When antiperovskite Mg3SbN is calculated with HSE06 with spin-orbit coupling where it matters, at 300 K, the HSE06 density-of-states hole mass mdh is 0.56 m_0. We ran HSE06 with spin-orbit coupling where it matters, at 300 K on ordered CdGe0.5Si0.5P2 in I-4 and found that its HSE06 density-of-states hole mass mdh is 0.43 m_0.